HSE06 gives an O vacancy with added N near the interface of amorphous ZrO2 on amorphous Al2O3 (0.1 Å into the amorphous Al2O3 from interface 1) (remark: one site in one model; the defect moves or rebonds away from this site; includes a wider rearrangement of the stack; an unsure charge correction; its depth differs with its charge; this method missed its lab check) a Fermi level above the amorphous ZrO2 VBM at which charge states +5 and +2 have equal formation energy of 2.02 eV.